Computed values

## erbium dichloride (210) surface [F-43m]
r2SCAN+D4 results
specific surface energy: 0.43 J/m^2